Simulation summary

bare W(110), reaction Ru(tmm)(CO)3 → C7H5O3Ru* + H* (by C-H scission; Ru(tmm)(CO)3 = tricarbonyl(trimethylenemethane)ruthenium) at a full inhibitor layer of butanethiol (bound by BuSH → C4H9S* + ½ H2; 6.1 per nm²), 1.48 nm² cell / optB88-vdW//r2SCAN+rVV10 (remark: not checked against measurements; a structure isn't fully relaxed; from a constrained structure, not a true saddle) / TS energy relative to separated reactants 4.59 eV / activation barrier relative to the adsorbed state 5.01 eV / ΔE_TS, inhibited minus uninhibited surface, each at its best site 9.18 eV
amorphous HfO2 film surface with an areal OH density of 6.7/nm², reaction [C7H8N]* + HfCl4 → Cl* + [C7H8N]HfCl3 at a full inhibitor layer of p-toluidine (bound by toluidine + OH* → C7H8N* + H2O; 4.2 per nm²), 1.19 nm² supercell, gas pressure 10 Pa / transition-state theory on r2SCAN+rVV10 (remark: not checked against measurements; one patch of a glass that a learned potential made; with estimated vibrations) / Arrhenius activation energy for desorption of the gaseous product at 250 °C 0.75 eV / lg(A/s⁻¹), desorption of the gaseous product, T = 250 °C 20.1 / lg(k_des/s⁻¹) for gaseous product desorption, T = 250 °C 12.8
bare TiN(100), bis(N,N'-diisopropylacetamidinato)manganese adsorbed on a full inhibitor layer of aniline (bound by aniline → C6H6N* + ½ H2; 4.5 per nm²), less one molecule per cell,, 1.78 nm² cell / optB88-vdW//r2SCAN+rVV10 (remark: not checked against measurements) / adsorption energy for molecular (undissociated) adsorption, negative if favourable -1.19 eV
hydroxylated (0001) surface of wurtzite ZnO with 5.6 bridging OH groups per nm², reaction [C4H9S]* + Hf(NMe2)4 → NMe2* + [C4H9S]Hf(NMe2)3 (Hf(NMe2)4 = tetrakis(dimethylamido)hafnium) at a full inhibitor layer of butanethiol (bound by BuSH + OH* → C4H9S* + H2O; 5.5 per nm²), 1.44 nm² supercell, gas pressure 10 Pa / transition-state theory on HSE06-D3(BJ)//r2SCAN+rVV10 (remark: not checked against measurements; from a constrained structure, not a true saddle; the polar slab has an unscreened field; with estimated vibrations) / Arrhenius activation energy of the reaction from the adsorbed state at 250 °C 6.82 eV / log k (base 10, k in s⁻¹) for the surface reaction from the adsorbed state at 250 °C -58.0 / log10 of the reactive sticking coefficient at 250 °C -72.9
bare cubic TaN(100), distorted, reaction Hf(NMe2)4 → Hf(NMe2)3* + NMe2* (Hf(NMe2)4 = tetrakis(dimethylamido)hafnium) at a full inhibitor layer of aniline (bound by aniline → C6H6N* + ½ H2; 3.9 per nm²), 1.54 nm² cell / r2SCAN+rVV10 (remark: not checked against measurements; a structure isn't fully relaxed; from a constrained structure, not a true saddle; its electronic state is in doubt; the ideal slab's distortion is peculiar to this cell) / TS energy relative to separated reactants 3.31 eV / activation barrier relative to the adsorbed state 4.13 eV / ΔE_TS, inhibited minus uninhibited surface, each at its best site 6.64 eV
OH-covered wurtzite CoO(0001) (5.7 bridging OH/nm²) as a model for the native oxide on Co, reaction Mo(C6H6)2 → Mo(C6H6)* + C6H6, 1.40 nm² supercell, gas pressure 10 Pa / transition-state theory on rev-vdW-DF2//r2SCAN+rVV10 (remark: this method missed its lab check on sticking probabilities; a lower path may exist; a structure isn't fully relaxed; this method nearly closes the oxide's gap) / log10 of the reactive sticking coefficient at 250 °C -6.3
clean (111) surface of copper, reaction CoCp(CO)2 → Co(C5H5)(CO)* + CO* (CoCp(CO)2 = dicarbonyl(cyclopentadienyl)cobalt) at a full inhibitor layer of acetylacetone (enol) (bound by Hacac → C5H7O2* + ½ H2; 2.7 per nm²), less one molecule per cell,, A = 1.48 nm² per cell / optB88-vdW//r2SCAN+rVV10 (remark: not checked against measurements; the inhibitors move aside, over an unknown barrier) / energy of the adsorbed products relative to the separated reactants -1.04 eV
clean (0001) surface of ruthenium, reaction [C4H11O3Si]H* + Hf(NMe2)4 → [C4H11O3Si]Hf(NMe2)3* + HNMe2 (Hf(NMe2)4 = tetrakis(dimethylamido)hafnium) at a full inhibitor layer of butyltrihydroxysilane (bound by Si(nBu)(OH)3 → SiC4H11O3* + ½ H2; 5.1 per nm²), A = 1.57 nm² per cell / r2SCAN+rVV10 (remark: an unconfirmed saddle) / reacting H-N distance at the transition state 1.14 Å / reacting Hf-O distance at the transition state 2.92 Å / reacting O-H distance at the transition state 1.37 Å / reacting Hf-N distance at the transition state 2.18 Å
OCH3-covered SiO2(101) in the α-cristobalite phase with an areal density of 4.9 OCH3/nm², reaction RuO4 → RuO4* (with its Ru=O added across a bond of the surface's Si, which opens), A = 1.63 nm² per cell / optB88-vdW//r2SCAN+rVV10 (remark: r2SCAN+rVV10 missed its lab check on barriers) / activation barrier relative to the adsorbed state 1.96 eV / TS energy relative to separated reactants 1.42 eV
clean Ru(0001) vs. amorphous Al2O3 with 7.2 OH/nm², initial uptake of bis(2,4-dimethylpentadienyl)ruthenium with no inhibitor, 10 Pa precursor partial pressure / transition-state theory on optB88-vdW//r2SCAN+rVV10 (no better than guessing on published processes) (remark: r2SCAN+rVV10 missed its lab check on sticking probabilities; first steps on ideal surfaces, not a film's selectivity; one patch of a glass that a learned potential made; the limits are for a further step that takes 1 s or no time; the slab has a lower form; this approach missed its lab check on selectivity; uptake on Al2O3 may be too low; uptake on Ru(0001) may be too high) / lower bound on log10(r_uptake on Ru(0001) / r_uptake on Al2O3) at 150 °C 0.0 / upper limit of log10 of the uptake rate on Ru(0001) over that on Al2O3 at 150 °C 5.7
amorphous WO3 with 4.1 OH per nm² (a model of tungsten's native oxide), reaction C5H13O3Si* + H2O → C5H14O3Si + OH* at a full inhibitor layer of trimethoxy(propyl)silane (bound by Si(nPr)(OMe)3 + H* → SiC5H13O2* + CH4O; 2.0 per nm²), 1.46 nm² cell / ωB97M-V//r2SCAN+rVV10 (remark: r2SCAN+rVV10 missed its lab check on layers' densities and losses; a higher saddle may lie on the way; one patch of a glass that a learned potential made) / activation barrier relative to the adsorbed state 1.60 eV / TS energy relative to separated reactants 1.28 eV
amorphous Al2O3 with 7.2 OH per nm², GaCl3 adsorbed on a full inhibitor layer of aniline (bound by aniline + OH* → C6H6N* + H2O; 4.5 per nm²), 1.11 nm² cell, gas at 10 Pa / transition-state theory on HSE06-D3(BJ)//r2SCAN+rVV10 (remark: not checked against measurements; one patch of a glass that a learned potential made; the slab has a lower form; with estimated vibrations) / log10(equilibrium coverage) of the molecularly adsorbed species at 250 °C, as a fraction of sites and with reactions neglected -9.5
amorphous Si3N4, surface groups: 4.3 NH2/nm² + 4.3 NH/nm², reaction N-H* + HfCp(NMe2)3 → N-Hf(C5H5)(NMe2)2* + HNMe2 (HfCp(NMe2)3 = (cyclopentadienyl)tris(dimethylamido)hafnium) at a full inhibitor layer of octylphosphonic acid (bound by OctPO3H2 + NH2* → PC8H18O3* + NH3; 4.3 per nm²), less one molecule per cell,, 1.16 nm² supercell, gas pressure 10 Pa / transition-state theory on rev-vdW-DF2//r2SCAN+rVV10 (remark: not checked against measurements; from a constrained structure, not a true saddle; its edge-sharing tetrahedra may be unusually reactive; one patch of a glass that a learned potential made; the final products' energy is unknown; the reference layer relaxed to a lower form; the slab has a lower form; with estimated vibrations) / log10 of the net rate per site in s⁻¹ at 150 °C, ignoring competing reactions -76.9 / log10 of the net rate per site in s⁻¹ at 250 °C, ignoring competing reactions -63.0 / log10 of the net rate per site in s⁻¹ at 350 °C, ignoring competing reactions -53.6
clean (110) surface of molybdenum, (tert-butylimido)tris(dimethylamido)tantalum adsorbed on a full inhibitor layer of (dimethylamino)trimethylsilane (bound by SiMe3(NMe2) → SiC5H14N* + ½ H2; 2.0 per nm²), less one molecule per cell,, A = 1.54 nm² per cell / optB88-vdW//r2SCAN+rVV10 (remark: not checked against measurements) / adsorption energy for molecular (undissociated) adsorption, negative if favourable -2.48 eV
hydroxylated rutile SnO2 (110) slab with 4.7 terminal OH/nm² and 4.7 bridging OH/nm², MoF6 adsorbed, A = 1.29 nm² per cell / HSE06-D3(BJ)//r2SCAN+rVV10 (remark: not checked against measurements; includes a surface proton's move; sensitive to the slab's thickness) / adsorption energy for molecular (undissociated) adsorption, negative if favourable -1.28 eV
Si(100)-(2×1), with one H on each dimer atom, carrying the product of Si-H* + Mo(NMe2)4 → Si-Mo(NMe2)3* + HNMe2, reaction Mo(NMe2)3* + H2 → MoH(NMe2)2* + HNMe2, 1.18 nm² cell, gas at 10 Pa / transition-state theory on r2SCAN+rVV10 (remark: not checked against measurements; a lower path may exist; the precursor's own reaction is doubtful) / log10 of the net rate per site in s⁻¹ at 150 °C, ignoring competing reactions -7.5 / log10 of the net rate per site in s⁻¹ at 250 °C, ignoring competing reactions -5.5 / log10 of the net rate per site in s⁻¹ at 350 °C, ignoring competing reactions -4.2 / log10 of the net rate per site in s⁻¹ at 450 °C, ignoring competing reactions -3.2
hydroxylated (0001) surface of hexagonal La2O3 with 10.0 OH groups per nm², tricarbonyl(trimethylenemethane)ruthenium adsorbed on a full inhibitor layer of aniline (bound by aniline + OH* → C6H6N* + H2O; 3.3 per nm²), 1.20 nm² supercell, gas pressure 10 Pa / transition-state theory on rev-vdW-DF2//r2SCAN+rVV10 (remark: not checked against measurements; the slab has a lower form; the surface has many forms, and lower ones may exist; with estimated vibrations) / log10(equilibrium coverage) of the molecularly adsorbed species at 250 °C, as a fraction of sites and with reactions neglected -8.4
amorphous MoO3 with 4.1 OH per nm² (a model of molybdenum's native oxide), carrying the product of O-H* + Ru(tmm)(CO)3 → O-Ru(CO)3(tmm·H)*, H2 adsorbed, A = 1.46 nm² per cell / r2SCAN+rVV10 (remark: one patch of a glass that a learned potential made) / change in surface dipole moment per simulation cell upon adsorption (positive when its positive end faces outward) 0.03 e Å / zero-point energy (ZPE) contribution to the adsorption energy 0.05 eV / adsorption entropy from harmonic vibrational frequencies at 250 °C and 1 bar -67 J/(mol K)
OH-terminated disordered RuO2 layer on Ru(0001) at 3.8 OH/nm², modelling native ruthenium oxide, reaction Ru(chd)(CO)3 → Ru(chd)(CO)2* + CO* (Ru(chd)(CO)3 = tricarbonyl(1,3-cyclohexadiene)ruthenium), A = 1.57 nm² per cell / r2SCAN+rVV10 (remark: this method missed its lab check on barriers; one patch of a glass that a learned potential made) / TS energy relative to separated reactants -0.20 eV